Computed values

PBEsol on HSE06 geometries predicts that a Ni substitutional on Ga in wurtzite gallium nitride (charge -1, spin 1, about C1 symmetry, nucleus: Ga with 4 N at 1.90 to 1.96 Å, 3.15 Å from the atom with the most spin) has a quadrupole coupling eQVzz/h of ⁶⁹Ga of -11.5 MHz and a net spin on the atom (in its Voronoi cell) of 0.006 electrons.